DFT results

crystal & symmetry & system & method & remark & result \\
\hline
barium thallium molybdenum oxide (BaTl2Mo2O8) & R-3m, no. 166 & - & r²SCAN & - & hole mass (harmonic mean over directions) 1.112 m_e \\
zirconium palladium antimonide (Zr3Pd4Sb4) & P1, no. 1 & Vac_Pd[0] (site 3 of 4), 33-atom cell & r²SCAN+SOC & - & density of states within about 0.4 eV of the Fermi level 0.329 states/eV per atom \\
neodymium iridium germanide (NdIr2Ge2) & P4/nmm, no. 129 & (100) slab, 4.2 Å film & PBEsol & - & mean distance to the nearest neighbour 2.528 Å; distance between the film's outermost nuclei 2.728 Å; shortest distance between two atoms 2.429 Å \\
InCoTiSe3 & P21/m & - & PBEsol & - & lattice constant a 8.327 Å; lattice constant b 3.553 Å; lattice constant c 9.150 Å \\
Ti4SnC2Se & P-6m2 & Hf substituting for Ti (site 1 of 2), 1 in 16 & HSE06 & doubtful: it includes the strain energy of another functional's geometry & substitution energy 0.21 eV \\
LaRuIrGa2 & I-4m2 & (100) surface, 6.5 Å film & PBEsol & - & mean distance to the nearest neighbour 2.541 Å; distance between the film's outermost nuclei 4.622 Å; shortest distance between two atoms 2.360 Å \\
rubidium telluride (RbTe) & Pbam, no. 55 & Ba_Rb, 1 in 16 & HSE06 & doubtful: a missing or small moment may come from starting with too little spin, or none & computed gap between filled and empty levels 0.000 eV \\
Pt4SSe4Te3 & Cm & neutral Pt vacancy (next to 5 Se and 1 Te), 24-atom cell, from the pure elements & rVV10 & doubtful: it relaxed to a cell whose proportions differ from the given one's by over 8% & formation energy 2.17 eV \\
titanium cobalt boride (Ti2Co6B) & Fm-3m, no. 225 & Pd_Co, 1 in 24 & PBEsol & - & density of states within about 0.4 eV of the Fermi level 0.724 states/eV per atom; spin polarisation near the Fermi level -19.14 %; net spin moment of the cell 8.091 μB; largest spin moment on one atom 0.533 μB \\
hafnium titanium nitride (Hf2Ti3N4) & P-3m1, no. 164 & C_N (site 2 of 2), 1 in 16 & r²SCAN & - & lattice constant a 3.101 Å; lattice constant c 12.44 Å; mean distance from the doped site to its 6 nearest neighbours 2.178 Å; change in volume per atom 0.378 % \\
intermetallic PtNiCu3 & Imm2, no. 44 & (010) slab, 5.3 Å film & HSE06 & doubtful & work function 4.71 eV \\
intermetallic Y3AgIn5 & P31m, no. 157 & Vac_In[0] (12-fold site), 27-atom cell, from the pure elements & PBEsol & - & formation energy 1.33 eV \\
intermetallic TaNbMoMn & P4mm, no. 99 & (110) slab, 6.6 Å film & PBEsol & - & net magnetic moment 0.32 μB/atom \\
intermetallic Ba2CuGa7 & P4mm, no. 99 & Vac_Ba[0] (next to 4 Cu and 12 Ga), 30-atom cell & PBEsol & - & density of states within about 0.4 eV of the Fermi level 0.391 states/eV per atom \\
La8AsP3Se4 & C2, no. 5 & - & r²SCAN & - & mean distance from As to its 6 nearest neighbours 3.039 Å; mean distance from P to its 6 nearest neighbours 2.995 Å \\
NbO (niobium(II) oxide) & Pm-3m, no. 221 & C_O, 1 in 12 & HSE06 & - & substitution energy 4.02 eV \\